crystal & symmetry & method & result \\
\hline
CrSiO3 & C2/c & r2SCAN+U & minimum Si–O interatomic distance 1.60 Å; minimum Cr–O interatomic distance 2.01 Å \\
monoclinic Ba$_2$Au & C2/m & r2SCAN+rVV10 & minimum Ba–Au interatomic distance 3.33 Å \\
cubic Sc$_6$Rh$_7$Ga$_{16}$ & Fm$\bar{3}$m & r²SCAN & minimum Rh–Ga interatomic distance 2.52 Å; minimum Sc–Ga interatomic distance 2.83 Å \\
rhombohedral Rb$_2$LaCu$_3$F$_{12}$ & R$\bar{3}$m & r²SCAN & minimum Cu–F interatomic distance 1.88 Å; minimum La–F interatomic distance 2.47 Å; minimum Rb–F interatomic distance 2.69 Å \\
cubic Zr$_3$Pd & Pm$\bar{3}$n & r²SCAN & d$_{NN}$(Zr–Zr) 2.74 Å; minimum Zr–Pd interatomic distance 3.06 Å \\
orthorhombic Y$_3$CmV$_4$O$_{16}$ & C222 & r²SCAN & minimum V–O interatomic distance 1.71 Å; minimum Y–O interatomic distance 2.29 Å; Cm–O nearest-neighbor distance 2.37 Å \\
BaRhO2 & Cmcm & r²SCAN & minimum Rh–O interatomic distance 2.02 Å; minimum Ba–O interatomic distance 2.73 Å \\
tetragonal CaTaPd$_6$ & P4/mmm & r²SCAN & d$_{NN}$(Pd–Pd) 2.73 Å; minimum Ta–Pd interatomic distance 2.73 Å; minimum Ca–Pd interatomic distance 2.83 Å \\